{"formula": "Ba16Co15TiO48", "sg": "P-1", "xc": "r²SCAN+U", "bulk elastic modulus [GPa]": 93}
{"formula": "Cd8Mg8Te8Se7S", "sg": "P1, No. 1", "xc": "HSEsol", "volume per atom [Å³ per atom]": 29.7}
{"formula": "Ir7Mg4Ge6", "sg": "Im-3m, No. 229", "case": "V_Mg (q = 0) center, Mg-rich", "xc": "r2SCAN", "ΔEf [eV]": 2.82}
{"formula": "W3Ta4", "sg": "I4/mmm, No. 139", "case": "(110) face", "xc": "r2SCAN", "work function [eV]": 4.80}
{"formula": "Ga2Sm5Te2", "sg": "Cmce, No. 64", "xc": "r²SCAN, for its lowest face", "specific surface energy [J/m²]": 0.46, "Φ [eV]": 3.53}
{"formula": "double perovskite ZrMgLa2O6", "case": "ion: Cu, by: interstitial, directions: 1", "xc": "HSE06 (on a learned potential's structures, which DFT didn't relax again where its forces were small, with any size correction from that potential's own relaxations, and in HSE06's lattice)", "copper interstitial migration energy along the most favorable pathway (HSE06) [eV]": 0.589}
{"formula": "Fe3ErGe2", "sg": "P63/mmc, No. 194", "xc": "r2SCAN", "bulk elastic modulus [GPa]": 114}
{"formula": "Cu7Nb6", "sg": "R-3m, No. 166", "case": "(11-26) face", "xc": "r2SCAN", "specific surface energy [J/m²]": 2.21}
{"formula": "silver aluminum telluride", "sg": "I-42d, No. 122", "case": "treated as non-magnetic", "xc": "r²SCAN+rVV10", "mass per unit volume [g/cc]": 5.36, "atomisation energy per atom [eV/atom]": 3.38}
{"formula": "Ba3SrNb2O9", "sg": "P-3m1", "xc": "G0W0 with the Bethe-Salpeter equation (from r²SCAN)", "calculated optical gap E_opt from G_0W_0 plus the Bethe-Salpeter equation [eV]": 4.06, "G0W0-BSE energy of the first direct exciton [eV]": 4.10, "calculated Eb of the optical-gap exciton [eV]": 0.85}
{"formula": "Fe2ScSi2", "sg": "Pbcm, No. 57", "xc": "r2SCAN", "maximum atomic magnetic moment μ_max [μ_B]": 2.20, "Js [T]": 0.00, "energetic preference for ferromagnetism over the lowest-lying alternative ordering [meV per magnetic atom]": -94}
{"formula": "CuK3S2", "sg": "R-3c, No. 167", "xc": "r2SCAN", "electron effective mass [m_0]": 0.47}